DFT (PBEsol) run on Al2TiV (#123) finished: density of states within about 0.2 eV of the Fermi energy = 0.729 states/eV per atom, average electron speed at the Fermi level = 3.246 10⁵ m/s
DFT (r2SCAN) run on WVO4 (Pmn21) finished: lattice parameter a = 2.838 Å, b = 9.476 Å, c-axis length = 4.740 Å, ρ = 7.784 g/cc, average nearest-neighbour interatomic distance = 1.914 Å, closest atom–atom distance = 1.828 Å
WC run on Cr4AgZnTe8 (F-43m) finished: density of states within about 0.4 eV of the Fermi energy = 0.298 states/eV per atom, spin polarization P close to the Fermi level = 40.55 %, maximum spin magnetic moment on a single atom = 3.318 μ_B
DFT (r2SCAN) run on (0 1 0)-oriented Co2CuRu3 surface (#38), 6.6 Å film (remark: doubtful: it includes the strain energy of another functional's geometry) finished: surface formation energy = 2.61 J m-2
DFT (r2SCAN) run on Al2Cu8Ga (#2), Au_Cu defect (site 3 of 4), 1 in 24 finished: lattice parameter a = 3.738 Å, b = 5.882 Å, c-axis length = 6.771 Å, mean dopant–neighbour distance over the 12 closest atoms = 2.666 Å, volume change per atom = 1.723 %
DFT (LDA) run on germanium dioxide (#40), In_Ge defect, 1 in 12 finished: total spin moment m_s of the cell = 1 μ_B, maximum spin magnetic moment on a single atom = 0.608 μ_B
hybrid DFT (HSE06) run on (0 0 1)-oriented Al2AuCu3 surface (#141), 17.2 Å film finished: density of states within about 0.2 eV of the Fermi energy = 0.238 states/eV per atom
BEEF-vdW run on (1 0 0)-oriented CaGe2PtZn surface (#119), 6.2 Å film (remark: doubtful: it includes the strain energy of another functional's geometry) finished: surface formation energy = 0.86 J m-2
hybrid DFT (HSE06) run on (0 1 0)-oriented GaSr3Zn3 surface (#2), 11.1 Å film finished: electron work function = 2.36 eV
hybrid DFT (HSE06) run on Al3Ga5P8 (#6), N_P defect (site 1 of 8), 1 in 16 finished: theoretical maximum gap around the Fermi energy = 1.238 eV, theoretical HOMO-LUMO energy gap ΔE_HL = 1.238 eV
PET-MAD-S 1.6 (machine-learned potential) run on Au5InY4 (#123) finished: V/N = 22.8 Å³/atom
B3LYP run on TeS (C2) finished: theoretical bandgap = 1.68 eV
hybrid DFT (HSE06) run on F2Mo3N16Sc15 (#1), far pair finished: density of states within about 0.4 eV of the Fermi energy = 0.236 states/eV per atom
r2SCAN+D3(BJ) run on Mo2S2SeTe (#6), nanosheet, 4 layers (remark: doubtful) finished: electron affinity χ = 3.82 eV
hybrid DFT (HSE06) run on (0 1 0)-oriented CdS2Zn surface (#8), 9.8 Å film finished: theoretical bandgap = 2.92 eV
rVV10 run on I2La2Sn (#166), Y_La defect, 1 in 14 finished: substitution energy E_sub = 0.28 eV
DFT (r2SCAN) run on Al3La2Pt (#166), Zn_Al defect, 1 in 12 finished: density of states within about 0.4 eV of the Fermi energy = 0.531 states/eV per atom
hybrid DFT (HSE06) run on C2Mo5N6Ta6V (#99), middle pair (remark: doubtful: it includes the strain energy of another functional's geometry) finished: pair interaction energy E_int (negative values indicate attraction) = -0.111 eV
rev-vdW-DF2 run on Al2Ti (#141), Au_Al defect (next to 8 Al and 4 Ti), 1 in 16 (remark: doubtful: it includes the strain energy of another functional's geometry) finished: substitution energy E_sub = -0.37 eV
WC run on GeRu2Si (#225) finished: density of states within about 0.2 eV of the Fermi energy = 0.178 states/eV per atom, average electron speed at the Fermi level = 8.463 10⁵ m/s
DFT (LDA) run on Cu10I2Sn5Te13 (#1), far pair (remark: doubtful: it includes the strain energy of another functional's geometry) finished: pair interaction energy E_int (negative values indicate attraction) = -0.067 eV
hybrid DFT (HSE06) run on Cd2MgSSe2 (#44) (remark: doubtful) finished: harmonic average of the effective mass of holes over crystal directions = 0.415 m_e
r2SCAN+SOC run on L12 titanium trialuminide, vanadium at the Ti position, 1 in 8 (remark: doubtful: it includes the strain energy of another functional's geometry) finished: substitution energy E_sub = 0.98 eV
DFT (r2SCAN) run on CdMg2O5Zn2 (#5) finished: enthalpy of formation = -2.05 eV per atom